{"formula": "Cs2LiAmAt6", "sg": "Fm-3m", "xc": "r²SCAN+rVV10", "formation energy per atom [eV per atom]": -1.31}
{"formula": "CoV2Ti8", "sg": "C2/m", "xc": "DFT (r2SCAN)", "formation energy per atom [eV per atom]": -0.04}
{"formula": "Y6C2AsS3", "sg": "C2/m", "xc": "DFT (r2SCAN)", "formation energy per atom [eV per atom]": -1.70}
{"formula": "K3Pu3SnSe8", "sg": "R-3m", "xc": "r²SCAN+rVV10", "formation energy per atom [eV per atom]": -1.53}
{"formula": "C5H4CuN3O", "sg": "Pnma", "xc": "r²SCAN+rVV10", "formation energy per atom [eV per atom]": -0.09}
{"formula": "MoW11O36", "sg": "Pmmm", "xc": "DFT (r2SCAN)", "formation energy per atom [eV per atom]": -2.24}
{"formula": "InMnLiCl6", "sg": "P42nm", "xc": "r²SCAN+U", "formation energy per atom [eV per atom]": -1.60}
{"formula": "Ba3Au2Si4", "sg": "C2/m", "xc": "DFT (r2SCAN)", "formation energy per atom [eV per atom]": -0.63}
{"formula": "Zn2PdRh", "sg": "Fm-3m", "xc": "DFT (r2SCAN)", "formation energy per atom [eV per atom]": -0.56}
{"formula": "vanadium oxydifluoride", "sg": "P1", "xc": "r²SCAN+U", "formation energy per atom [eV per atom]": -2.85}
{"formula": "Al2Pd4HfY", "sg": "P-6m2", "xc": "DFT (r2SCAN)", "formation energy per atom [eV per atom]": -0.89}
{"formula": "Y6AuSb2", "sg": "P-62m", "xc": "r²SCAN+rVV10", "formation energy per atom [eV per atom]": -0.89}
{"formula": "FeY2Si2", "sg": "Immm", "xc": "DFT (r2SCAN)", "formation energy per atom [eV per atom]": -0.66}
{"formula": "Ag2Sr3", "sg": "P4/mbm", "xc": "DFT (r2SCAN)", "formation energy per atom [eV per atom]": -0.23}
{"formula": "YbCrF5", "sg": "C2/c", "xc": "r²SCAN+U", "formation energy per atom [eV per atom]": -3.55}
{"formula": "CaLa4Al2", "sg": "R-3m", "xc": "DFT (r2SCAN)", "formation energy per atom [eV per atom]": -0.22}